First-principles data

At the r2SCAN with HSE06 band edges level, a B_Si center in 8H-CSi (Wyckoff position 2b at (1/3, 2/3, 0.75)) (remark: further charges may be stable) shows an unpaired electron count at charge 0 of 1 and an unpaired electron count at charge -1 of 0.00. According to r2SCAN+rVV10 with HSE06 band edges, Cd on Ga's site in AgCd2GaSe4 [I-42m] has an unpaired electron count at charge 0 of 1 and an unpaired electron count at charge -1 of 0.00. According to r2SCAN with HSE06 band edges, a Ba_Rb center in rubidium lithium lead oxide Rb₂Li₁₄Pb₃O₁₄ [No. 71] (remark: further charges may be stable) has an unpaired electron count at charge +1 of 0.00 and an unpaired electron count at charge 0 of 1. According to r2SCAN with HSE06 band edges, a Ge_P center in AlP₃Si [No. 62] (8d: 0.11, 0.06, 0.61) has an unpaired electron count at charge 0 of 1 and an unpaired electron count at charge -1 of 0.00. According to r2SCAN+rVV10 with HSE06 band edges, a Cdᵢ center in magnesium cadmium telluride MgCd₂Te₃ [No. 9] (remark: further charges may be stable) has an unpaired electron count at charge +2 of 0.00, an unpaired electron count at charge +1 of 1 and an unpaired electron count at charge 0 of 0.00. At the r2SCAN with HSE06 band edges level, Mn on Hf's site in HfGe2O6 [C2/c] (remark: further charges may be stable) shows an unpaired electron count at charge 0 of 3, an unpaired electron count at charge -1 of 4 and an unpaired electron count at charge -2 of 5. At the r2SCAN with HSE06 band edges level, Li on Mg's site in Mg3N2 [Ia-3] (remark: further charges may be stable) shows an unpaired electron count at charge 0 of 1 and an unpaired electron count at charge -1 of 0.00. According to r2SCAN with HSE06 band edges, a Cu_Zn center in calcite-type CO₃Zn has an unpaired electron count at charge +1 of 2, an unpaired electron count at charge 0 of 1 and an unpaired electron count at charge -1 of 0.00. According to r2SCAN with HSE06 band edges, an Y_Cu center in CuOSeY [No. 129] has an unpaired electron count at charge +2 of 0.00, an unpaired electron count at charge +1 of 1, an unpaired electron count at charge 0 of 0.00, an unpaired electron count at charge -1 of 1, an unpaired electron count at charge -2 of 0.00 and an unpaired electron count at charge -3 of 1. According to r2SCAN+rVV10 with HSE06 band edges, N on Se's site in Ba6Te3SeS2 [C2/m] has an unpaired electron count at charge +1 of 2, an unpaired electron count at charge 0 of 1 and an unpaired electron count at charge -1 of 0.00. According to r2SCAN with HSE06 band edges, a Va_O center in double perovskite O₆Sr₂TaY (Wyckoff 4e, x = 0.18, y = 0.02, z = 0.27) (remark: further charges may be stable) has an unpaired electron count at charge +2 of 0.00, an unpaired electron count at charge +1 of 1 and an unpaired electron count at charge 0 of 0.00. At the r2SCAN with HSE06 band edges level, Si on N's site in Ba4TiN4 [P-1] (site 2i at 0.08 0.64 0.14) (remark: further charges may be stable) shows an unpaired electron count at charge +3 of 0.00, an unpaired electron count at charge +2 of 1, an unpaired electron count at charge +1 of 0.00 and an unpaired electron count at charge -1 of 0.00. At the r2SCAN with HSE06 band edges level, Li vacancy in Na2Li(NH2)3 [P42/m] (remark: further charges may be stable) shows an unpaired electron count at charge 0 of 1 and an unpaired electron count at charge -1 of 0.00. At the r2SCAN with HSE06 band edges level, a S_F center in FNaO₄PY [No. 12] (remark: further charges may be stable) shows an unpaired electron count at charge +3 of 0.00, an unpaired electron count at charge +2 of 1, an unpaired electron count at charge +1 of 0.00, an unpaired electron count at charge 0 of 1 and an unpaired electron count at charge -1 of 0.00. At the r2SCAN with HSE06 band edges level, a Si_As center in zircon-type AsO₄Sc (remark: further charges may be stable) shows an unpaired electron count at charge 0 of 1 and an unpaired electron count at charge -1 of 0.00. According to r2SCAN with HSE06 band edges, a Cl_F center in θ-AlF₃ (8j site at (0.12, 0.12, 0.09)) has an unpaired electron count at charge +2 of 0.00, an unpaired electron count at charge +1 of 1 and an unpaired electron count at charge 0 of 0.00. According to r2SCAN with HSE06 band edges, N on O's site in Ca2Hf7O16 [R-3] (site 6c at 0 0 0.43) has an unpaired electron count at charge +3 of 0.00, an unpaired electron count at charge +2 of 1, an unpaired electron count at charge +1 of 0.00 and an unpaired electron count at charge -1 of 0.00. At the r2SCAN+rVV10 with HSE06 band edges level, a P_S center in potassium dysprosium sulfide KDyS₂ [No. 166] shows an unpaired electron count at charge +3 of 0.00, an unpaired electron count at charge +2 of 1, an unpaired electron count at charge 0 of 1 and an unpaired electron count at charge -1 of 0.00. According to r2SCAN with HSE06 band edges, interstitial O in Sr3Ga4O9 [P-1] (remark: further charges may be stable) has an unpaired electron count at charge +1 of 1, an unpaired electron count at charge 0 of 0.00 and an unpaired electron count at charge -2 of 0.00. According to r2SCAN with HSE06 band edges, a Co_Ti center in tetragonal perovskite BaO₃Ti (remark: By its imaginary polar vibration the perfect crystal would distort at 0 K, and these numbers are for the undistorted form) has an unpaired electron count at charge +2 of 3, an unpaired electron count at charge -1 of 4, an unpaired electron count at charge -2 of 3 and an unpaired electron count at charge -3 of 2. According to r2SCAN with HSE06 band edges, interstitial Sc in spinel MgSc2Se4 [Fd-3m] has an unpaired electron count at charge +3 of 0.00 and an unpaired electron count at charge +2 of 1. According to r2SCAN+rVV10 with HSE06 band edges, a S_N center in H₁₀N₆P₂S [No. 14] (Wyckoff 4e, x = 0.17, y = 0.62, z = 0.68) has an unpaired electron count at charge +1 of 0.00, an unpaired electron count at charge 0 of 1 and an unpaired electron count at charge -1 of 0.00. At the r2SCAN with HSE06 band edges level, a N_Se center in Ag₂Al₂SSe₃ [No. 5] (multiplicity 4, Wyckoff letter c, fractional position 0.25, 0.73, 0.72) (remark: further charges may be stable) shows an unpaired electron count at charge 0 of 1 and an unpaired electron count at charge -1 of 0.00. At the r2SCAN with HSE06 band edges level, a Va_Sn center in zinc tin oxide ZnSn₂O₅ [No. 63] (remark: further charges may be stable) shows an unpaired electron count at charge -4 of 0.00. According to r2SCAN with HSE06 band edges, a F_Se center in ordered BeSe₀.₅S₀.₅ [No. 122] has an unpaired electron count at charge +1 of 0.00, an unpaired electron count at charge 0 of 1 and an unpaired electron count at charge -1 of 0.00. At the r2SCAN with HSE06 band edges level, a Geᵢ center in Ca₄GeN₄ [No. 14] (remark: further charges may be stable) shows an unpaired electron count at charge +2 of 0.00, an unpaired electron count at charge 0 of 2, an unpaired electron count at charge -1 of 1 and an unpaired electron count at charge -2 of 0.00. According to r2SCAN with HSE06 band edges, a Feᵢ center in Si has an unpaired electron count at charge +1 of 3 and an unpaired electron count at charge 0 of 2. At the r2SCAN with HSE06 band edges level, interstitial S in rock-salt MgS [Fm-3m] shows an unpaired electron count at charge +2 of 0.00, an unpaired electron count at charge +1 of 1 and an unpaired electron count at charge 0 of 0.00. According to r2SCAN with HSE06 band edges, a S_N center in Be₂N₃P [No. 36] (Wyckoff 8b, (x, y, z) = (0.16, 0.17, 0.38)) has an unpaired electron count at charge +1 of 0.00, an unpaired electron count at charge 0 of 1, an unpaired electron count at charge -1 of 0.00 and an unpaired electron count at charge -3 of 0.00. According to r2SCAN with HSE06 band edges, Sr vacancy in SrSnTeO6 [P312] has an unpaired electron count at charge -1 of 1 and an unpaired electron count at charge -2 of 0.00. According to r2SCAN with HSE06 band edges, a Va_O center in Al₂GeO₅ [No. 58] (4g site at (0.07, 0.14, 0)) (remark: further charges may be stable; The perfect crystal gains by a distortion that a defect or a carrier set off in another calculation, so it is probably unstable at 0 K, and these numbers are for the undistorted form) has an unpaired electron count at charge +2 of 0.00, an unpaired electron count at charge +1 of 1 and an unpaired electron count at charge 0 of 0.00. At the r2SCAN+rVV10 with HSE06 band edges level, a Va_S center in hafnium sulfide HfS₂ [No. 166] (multiplicity 6, Wyckoff letter c, fractional position 0, 0, 0.21) (remark: further charges may be stable) shows an unpaired electron count at charge +2 of 0.00 and an unpaired electron count at charge +1 of 1.